First-principles data

| compound | symmetry | case | method | remark | result | experimental value |
|---|---|---|---|---|---|---|
| trigonal InGa3Se2S2 | P3m1, No. 156 | - | revPBE+D3(BJ) | - | calculated maximum gap around the Fermi energy 0.834 eV; calculated electronic gap between occupied and empty levels 0.834 eV | - |
| tetragonal BVS4 | I-4, No. 82 | - | PBE | - | calculated band gap E_g 0.56 eV | - |
| hexagonal MgCd2Se3 | P63mc, No. 186 | (10-10)-oriented surface, 7.5 Å film | PBE | - | calculated min. direct gap 1.615 eV | - |
| tetragonal W2Ga5 | P4/mbm, No. 127 | (100)-oriented surface, 4.5 Å film | PBEsol | - | N(E) within ~0.2 eV of E_F 0.414 states/eV per atom | - |
| tetragonal SnCuO2 | P4mm, No. 99 | isolated sheet, 2 layers | PBE+D3(BJ) | doubtful | energy of cleavage 0.43 J/m^2 | - |
| cubic Co3Au | Pm-3m, No. 221 | neutral Au-on-Co antisite defect, 32-atom cell, Co-rich | PET-OMat-S (machine-learned potential) | - | defect formation enthalpy ΔH_f -0.12 eV | - |
| valentinite (diantimony trioxide) | - | (001)-oriented surface, 10.8 Å film | PBE | doubtful: it includes the strain energy of another functional's geometry | γ_surf 0.82 J/m^2 | - |
| WMoTeS3 | - | isolated sheet | LAK | doubtful | VBM depth below vacuum 4.98 eV | - |
| orthorhombic NbMoW2Se8 | Pmm2, No. 25 | - | PBE+D3(BJ) | - | N(E) within ~0.4 eV of E_F 0.264 states/eV per atom; mixing enthalpy with respect to Pmm2 NbMo3Se8 and Pmm2 NbW3Se8 -1.164 meV per atom | - |
| zinc-blende CdTe | F-43m | (110) surface, 9.2 Å film | HSE06@PBE | - | electron affinity 3.50 eV | CdTe (zinc blende, F-43m): electron affinity 4.28 eV (300 K) |
| orthorhombic In3NPAs | Imm2, No. 44 | - | SevenNet-0 (machine-learned potential) | - | E_form 0.02 eV per atom | - |
| BiSb3O4Br4 | - | Si substituting for Sb (site 2 of 2) in a sheet, 1 in 6 | LDA | doubtful | electron work function 4.71 eV | - |